Computed values

DFT (PBEsol) predicts that zinc blende copper(I) iodide has a birefringence n_∥ − n_⊥ relative to the optic axis of 0.000.
r2SCAN-L gives AlBaSr2 (space group P4mm) an electronic density of states near the Fermi level (within about 0.2 eV) of 0.840 states/eV per atom and an average v_F of 2.916 10⁵ m/s.
r2SCAN meta-GGA predicts that GeSiC (space group P3m1) has a cell parameter a of 3.340 Å, a length of lattice vector c of 8.686 Å, a D_calc of 4.461 g/cm3, an average nearest-neighbor distance of 1.965 Å, a shortest Si–neighbor distance in the first coordination shell of 1.898 Å and a maximum first-shell bond length around silicon of 2.008 Å.
r2SCAN meta-GGA predicts that InAlP2 (space group P-4m2) has an average volume per atom of 23 Å³ per atom.